{"formula": "Mo3Ru2Ni", "sg": "P-6m2", "case": "(11-20) surface, 8.2 Å film", "xc": "DFT-LDA", "remark": "doubtful: it includes the strain energy of another functional's geometry", "surface energy [J/m^2]": 3.18}
{"formula": "MgPd₆Ag₅", "sg": "Cmmm, no. 65", "case": "(010) surface, t_film = 18.0 Å", "xc": "r2SCAN meta-GGA", "DOS near E_F (about ±0.2 eV) [states/eV per atom]": 0.433}